Calculated properties

When zinc-blende BeS (space group F-43m) is calculated with DFT (r2SCAN), the ε_s is 7.1.
When geikielite (magnesium titanate) (space group R-3) is calculated with DFT (r2SCAN), the ε_s is 17.9. Measurements on it find a static permittivity of 17 (ceramic, at 1 MHz).